Y3CuGeSe7 [P6_3], Sb replacing Ge (Sb_Ge)
functional: r2SCAN with HSE06 band edges
0–0 transition energy for hole capture starting from charge state 0: 1.16 eV
Franck–Condon relaxation energy on hole trapping by the 0 charge state: 0.30 eV
avg. phonon energy (h⁺ capture at q = 0): 19 meV
lower-bound Huang-Rhys factor for capture of a hole by the defect with charge 0: 15.9
classical hole capture barrier (q = 0): 0.62 eV
emission peak energy for radiative hole capture in charge state 0: 0.86 eV

monoclinic hafnium oxide, vacancy–vacancy complex (V_Hf–V_O)
functional: DFT-HSE06
remark: the host may rearrange around v_Hf–v_O(+2); a lower state of v_Hf–v_O(+2) may be missing; the host may rearrange around v_Hf(0)
binding energy E_b ((V_Hf-V_O)^2+ formed from V_Hf^0 + V_O^2+, positive means attraction): 0.60 eV